Formula  Symmetry  Case  Method  Density of states N(E) averaged over approximately EF ± 0.4 eV [states/eV per atom]
Sr-Au-Sn compound Sr3Au2Sn2  C2/m, No. 12  -  rev-vdW-DF2  0.504
Ru-Ni-Al compound RuNi3Al4  Cmmm, No. 65  Co atom occupying a Ru lattice site (Co_Ru), substituted fraction x = 1/4  DFT (PBEsol)  0.490
Ta4Nb4CN3  P3m1, No. 156  neutral interstitial N (N_i), 48-site supercell  WC  0.428
Pd-Cu-In compound Pd3Cu2In  Cmmm, No. 65  -  HSE06 hybrid DFT  0.213